First-principles data

In4Sn5 (space group I4/mmm), neutral Sn vacancy (next to 6 In and 6 Sn), 27-atom cell, In-rich by r²SCAN -> formation energy 0.2 eV
Au2PdCu3 (space group P4/mmm) by r²SCAN -> unit-cell parameter a 2.885 angstrom, c 10.16 angstrom, crystal density 13.56 g cm⁻³, mean NN distance 2.636 angstrom, average distance from Au to its 12 nearest neighbors 2.749 angstrom
FeMn<sub>4</sub>Ta<sub>5</sub> (space group P4/mmm, tetragonal), (1 0 1) surface, 8.9 Å film by HSE06 (remark: doubtful: it includes the strain energy of another functional's geometry) -> surface energy γ 2.1 J/m²
Pd<sub>2</sub>MgCaSi<sub>2</sub> (space group P-3m1, trigonal), Zn<sub>Pd</sub>, 1 in 18 by optB86b-vdW (remark: doubtful: it includes the strain energy of another functional's geometry) -> ΔE<sub>sub</sub> 1.1 eV
Sn<sub>2</sub>Ti<sub>6</sub>O (space group P-3m1, trigonal), (0001) surface, 14.2 Å film by r²SCAN -> E<sub>vac</sub> − E<sub>F</sub> 4.3 eV
TaMn2Co3 (space group Cmmm), (010) surface, 6.2 Å film by PBEsol -> magnetic moment per atom 1.4 μB per atom
MnCrSe<sub>4</sub> (space group P2/m, monoclinic), 2D form, 1 layer by rVV10 -> formation energy per atom -0.3 eV per atom
Al<sub>4</sub>AgAu<sub>3</sub>La<sub>2</sub> (space group C222, orthorhombic) by PBEsol -> DOS within ~0.4 eV of E<sub>F</sub> 0.548 states/eV per atom
MnK<sub>2</sub>Cl<sub>4</sub>Br<sub>2</sub> (space group I4/mmm, tetragonal), (1 0 1) surface, 5.7 Å film by PBEsol+DMFT -> largest local d moment surviving at long times in the paramagnet 3.307 μ_B, largest instantaneous d-shell magnetic moment 3.515 μ_B
ZnCaBaS<sub>3</sub> (space group Cmcm, orthorhombic), S<sub>i</sub>[0], 36-atom cell by r²SCAN -> largest atomic shift in the host crystal 0.569 angstrom
NbCu<sub>3</sub>SeTe<sub>3</sub> (space group R3m, rhombohedral), Cl<sub>Se</sub>, 1 in 4 by PBEsol -> ΔE<sub>sub</sub> 1.0 eV
Zn<sub>2</sub>AuMg<sub>5</sub> (space group I4/mcm, tetragonal) by HSE06 -> DOS within ~0.4 eV of E<sub>F</sub> 0.260 states/eV per atom
Pb<sub>3</sub>S<sub>2</sub>Te (space group C2/c, monoclinic), (0 1 0) surface, 13.0 Å film by LAK -> CBM depth below vacuum 3.5 eV
Ag<sub>6</sub>SrAs<sub>2</sub> (space group P4/mmm, tetragonal), In<sub>Ag</sub> (site 1 of 3), 1 in 24 by r²SCAN -> unit-cell parameter a 4.266 angstrom, c 9.947 angstrom, average nearest-neighbor distance at the 12-coordinate dopant site 2.954 angstrom, relative change in volume per atom 0.292 %
ordered NbMoS<sub>3.5</sub>Se<sub>0.5</sub> (space group P3m1, trigonal), Vac<sub>S</sub>[0] (site 6 of 7), 36-atom cell by rev-vdW-DF2 -> DOS within ~0.4 eV of E<sub>F</sub> 0.456 states/eV per atom
Mo<sub>2</sub>Ta (space group Fd-3m, cubic) by PET-OMAD-S (machine-learned potential) -> volume 17 Å³/atom
La6In2Al (space group P-62m), (10-10) surface, 7.3 Å film by r2SCAN+SOC -> surface energy γ 0.9 J/m²
GaNiTa (space group F-43m, cubic), Vac<sub>Ni</sub>[0], 24-atom cell, from the pure elements by BEEF-vdW (remark: doubtful: it includes the strain energy of another functional's geometry) -> formation energy 2.2 eV
YAlSi, (110) film, about 7 Å thick (on the ordered crystal's own axes) by PBEsol -> DOS within ~0.2 eV of E<sub>F</sub> 0.453 states/eV per atom
TlAcSe<sub>2</sub> (space group R-3m, rhombohedral), (10-10) surface, 13.0 Å film by BEEF-vdW -> calculated E<sub>g</sub> (direct) 1.526 eV
CoPt5 (space group P4/mmm), (110) surface, 7.7 Å film by LDA (remark: doubtful: it includes the strain energy of another functional's geometry) -> surface energy γ 2.8 J/m²
ordered BaIn<sub>2.5</sub>Ga<sub>1.5</sub> (space group C222, orthorhombic), Zn<sub>In</sub> (site 2 of 4), 1 in 15 by r²SCAN -> unit-cell parameter a 6.811 angstrom, b-axis length 6.778 angstrom, c 11.61 angstrom, average nearest-neighbor distance at the 4-coordinate dopant site 2.822 angstrom, relative change in volume per atom -1.459 %
InSc<sub>2</sub>Se (space group P6<sub>3</sub>/mmc, hexagonal), (11-20) surface, 7.3 Å film by PBEsol -> E<sub>vac</sub> − E<sub>F</sub> 3.2 eV
Ti4RhBi2 (space group C2/c), neutral Ti vacancy, 28-atom cell by vdW-DF-cx (remark: doubtful: the average over energy may be far from the value at the Fermi level itself, and can even change the other way) -> DOS within ~0.4 eV of E<sub>F</sub> 1.073 states/eV per atom
PtNi<sub>3</sub>Nb<sub>8</sub> (space group C2/m, monoclinic) by PBEsol -> DOS within ~0.4 eV of E<sub>F</sub> 0.826 states/eV per atom, modulus of rigidity (Hill average) 70.21 GPa, Young's modulus E in the Hill approximation 189.0 GPa, highest Gamma-point phonon wavenumber of the calculated cell 260.8 1/cm, mixing enthalpy with respect to Fmmm Nb<sub>2</sub>Pt and Fmmm Nb<sub>2</sub>Ni 0.462 meV/atom, Poisson's ratio (Voigt–Reuss–Hill average) 0.346
Ru2PN3 (space group Pm) by r²SCAN -> average distance from N to the nearest atom 1.435 angstrom, average distance from P to the nearest atom 1.652 angstrom
TaWAu (space group P4/nmm), (100) surface, 4.9 Å film by PBEsol -> DOS within ~0.2 eV of E<sub>F</sub> 0.646 states/eV per atom
PtZr<sub>3</sub>N (space group Cmcm, orthorhombic), (1 1 0) surface, 9.6 Å film by PBEsol -> E<sub>vac</sub> − E<sub>F</sub> 3.3 eV
Ac<sub>2</sub>SiBr<sub>2</sub>, Vac<sub>Ac</sub>[0] in a sheet, 35-atom cell by PBEsol (remark: doubtful) -> net magnetic moment of the simulation cell (spin only) 1 μ_B
delafossite copper(I) gallium oxide by r²SCAN -> energy at which optical absorption first reaches 10 per micrometre 2.912 eV, R(589 nm) 18.57 %, refractive index n (λ = 589 nm) 2.515, optical extinction coefficient at a wavelength of 589 nm 0.001, refractive index n (λ = 193 nm) 1.937, optical extinction coefficient at a wavelength of 193 nm 0.739
PdNi5Se8 (space group I-4m2) by HSE12 -> DOS within ~0.4 eV of E<sub>F</sub> 0.372 states/eV per atom
SnSc<sub>2</sub>Mg (space group P4/mmm, tetragonal) by HSE12s -> DOS within ~0.4 eV of E<sub>F</sub> 0.778 states/eV per atom